2H-WS2, La at the W position (La_W), 1 of 8 replaced by rev-vdW-DF2 (remark: doubtful: it includes the strain energy of another functional's geometry) => energy of substitution 2.86 eV
MgLaSn (P63/mmc, no. 194), neutral vacancy on the Mg sublattice (V_Mg), supercell size: 36 atoms, reference: pure elements by PET-MAD-S 1.6 (machine-learned potential) => formation energy 0.65 eV
Sc3AlO6 (C2/m, no. 12), neutral Al antisite on the Sc site (Al_Sc) (6-fold site), supercell size: 40 atoms, reference: pure elements by vdW-DF2 (remark: doubtful: it includes the strain energy of another functional's geometry) => formation energy 0.66 eV
Sc3P2Bi (P63/mmc, no. 194), Ti at the Sc position (Ti_Sc) (3-fold site), 1 of 18 replaced by DFT-r2SCAN => length of lattice vector a 3.822 Å, lattice parameter c 19.91 Å, mean distance between the dopant and its 3 nearest neighbours 2.496 Å, lattice volume change on a per-atom basis -0.997 %
YAlGeO5 (Pbam, no. 55), Mg at the Al position (Mg_Al), 1 of 4 replaced by AM05 => cell spin magnetic moment 1 μB, max. atomic spin moment ms 0.364 μB
TiSnPt2Se8 (P-1, no. 2), Sb at the Pt position (Sb_Pt), 1 of 4 replaced by DFT-HSE06 (remark: doubtful: it includes the strain energy of another functional's geometry) => energy of substitution 0.96 eV
In2Ga4Te5Se, I substituting for Te (site 3 of 5) in a sheet, 1 in 15 by DFT-HSE06 (remark: doubtful) => energy of substitution 1.06 eV
1T-PtTe2, Co at the Pt position (Co_Pt), 1 of 9 replaced by DFT-r2SCAN => energy of substitution 0.61 eV
MgNbOsGa (F-43m, no. 216) by DFT-PBEsol => volume per atom 15.2 Å^3/atom
MgC2 (P42/mnm, no. 136), Ta at the Mg position (Ta_Mg), 1 of 16 replaced by DFT (LDA) (remark: doubtful: it includes the strain energy of another functional's geometry) => energy of substitution 1.17 eV
BaSrAu3 (Amm2) by DFT-r2SCAN => volume per atom 29.1 Å^3/atom
Mg2C3 (Pnnm, no. 58), (100) surface, film thickness 13.2 Å by DFT-HSE06 => calculated band gap 1.97 eV
Cu2CoIrS4 (Pm, no. 6) by LDA+U => directional harmonic mean hole mass ⟨1/mh*⟩⁻¹ 1.155 m₀
ThNF (R-3m, no. 166), (10-10) surface, film thickness 3.4 Å by DFT-r2SCAN => ionisation energy 4.83 eV
W3MoC4, (100) thin film, approximately 7 Å in thickness, {11-20}-oriented in the parent hexagonal frame, vanadium in place of the outermost molybdenum by DFT-PBEsol => work function φ 4.60 eV
TiNbVIr (F-43m, no. 216), (110) surface, film thickness 6.5 Å by DFT-PBEsol => density of states within about 0.2 eV of the Fermi energy 1.133 states/eV per atom
HfTi2C3 (I4/mmm, no. 139) by DFT-PBEsol => E_f -0.90 eV/atom
Ta4V5WC5 (P3m1), B substituting for C (site 1 of 5), 20% B by DFT-PBEsol => density of states within about 0.4 eV of the Fermi energy 0.508 states/eV per atom
CaO2, (001) thin film, approximately 14 Å thick, with Ba on the outermost Ca sites by DFT-PBEsol => average distance from each atom to its closest neighbor 1.776 Å, vertical distance between the top and bottom atoms 11.94 Å, distance from a substituted site to the nearest host atom in the film 2.424 Å
HfAuCu4 (F-43m, no. 216) by DFT-HSE06 => density of states within about 0.4 eV of the Fermi energy 0.341 states/eV per atom
InGa4As4Sb (Cm, no. 8), (010) surface, film thickness 8.2 Å by DFT (LDA) => electron affinity χ 3.97 eV
In4AsSb3 (C2/m, no. 12), (010) surface, film thickness 4.2 Å by DFT-PBEsol => work function φ 4.61 eV
In6P4SbAs (C222, no. 21) by DFT-HSE06 => E_f -0.29 eV/atom
Ge4SSe3 (P21/m, no. 11), nanosheet, 2L by rVV10 => ionisation energy 4.88 eV
Mg3Cd4S6Se (Cm, no. 8), As at the S position (As_S) (site 2 of 6), 1 of 12 replaced by DFT (LDA) (remark: doubtful: it includes the strain energy of another functional's geometry) => energy of substitution 3.39 eV
SbS2 (C2/m), Te substituting for Sb (site 2 of 2), 1 in 12 by r²SCAN+D3(BJ) => length of lattice vector a 15.22 Å, lattice constant b 3.963 Å, lattice parameter c 11.46 Å, mean distance between the dopant and its 5 nearest neighbours 2.725 Å, lattice volume change on a per-atom basis 0.161 %
YRh2Zn4 (P42/mnm, no. 136), (001) surface, film thickness 10.3 Å by PET-MAD-S 1.6 (machine-learned potential) => surface energy 1.43 J/m²
Pd3Nb6S16Br2 (P1, no. 1), pair arrangement: intermediate by HSE06+D3(BJ) (remark: doubtful: it includes the strain energy of another functional's geometry) => pair association energy (negative favors association) -0.180 eV
ZrSnS4, Bi at the Sn position (Bi_Sn) in a sheet, 1 of 6 replaced by PET-OMat-S (machine-learned potential) => energy of substitution 0.73 eV
Ta5NbRh2 (P-4m2), W substituting for Nb, 1 in 4 by DFT-r2SCAN => length of lattice vector a 5.139 Å, lattice parameter c 5.118 Å, mean distance between the dopant and its 14 nearest neighbours 2.970 Å, lattice volume change on a per-atom basis -0.422 %
SrPt2ZnGe (I-4m2, no. 119) by DFT-PBEsol (remark: without LO-TO splitting) => highest Γ-point phonon frequency 203 cm-1
CrIrAl2 (Fm-3m, no. 225), neutral vacancy on the Al sublattice (V_Al), supercell of 32 atoms by HISS => density of states within about 0.4 eV of the Fermi energy 0.151 states/eV per atom, degree of spin polarisation around EF 14.36 %, cell spin magnetic moment 25.96 μB, max. atomic spin moment ms 3.566 μB